First-principles data

[r2SCAN] monoclinic HfO2 (P21/c), C on O's site next to a vacancy of O, on the O site with 4 Hf neighbours at a mean 2.20 Å and the O site with 3 Hf neighbours at a mean 2.08 Å, net spin 0 μB at charge +2 and 1 μB at charge +1, in a metastable form at charge +1 (remark: it has rearranged away from the named sites; one charge is never the lowest (negative U); one vibration describes it poorly; such values missed their lab check): Huang–Rhys factor on the q = +2 potential energy surface, starting from the q = +1 structure = 58, effective vibrational energy ħΩ of the charge +2 state along the +2/+1 configuration coordinate = 19 meV, effective vibrational energy ħΩ of the charge +1 state along the +2/+1 configuration coordinate = 25 meV
[DD-r2SCAN] monoclinic Ga2O3, oxygen interstitial (O_i), net spin 0 μB at charge 0 and 1 μB at charge -1, in a metastable form at charge 0 (remark: a lower electronic state was found; one charge is never the lowest (negative U); one vibration describes it poorly; from an extrapolated curve; such values missed their lab check): Huang–Rhys factor on the q = -1 potential energy surface, starting from the q = 0 structure = 140
[HSE06] 4H-SiC, hydrogen interstitial adjacent to phosphorus replacing carbon (H_i–P_C), on the quasi-cubic site of C, net spin 0 μB at charge +2 and 1 μB at charge +1, in a metastable form at charge +1 (remark: one charge is never the lowest (negative U); it has rearranged away from the named sites; the pair isn't bound at some charges; one vibration describes it poorly; from an extrapolated curve; such values missed their lab check): Huang–Rhys factor on the q = +1 potential energy surface, starting from the q = +2 structure = 8.0